Calculated properties

Sn solute in (001)-oriented Si (+4% strain) in contact with F at Δμ = −0.45 eV was studied in DFT-r2SCAN, where its surface energy σ equals 1.15 J/m², its surface-clearing potential equals -0.697 eV, its distance in Δμ to the closest phase boundary equals 0.21 eV and its energy change upon segregation ΔE_seg equals -0.188 eV.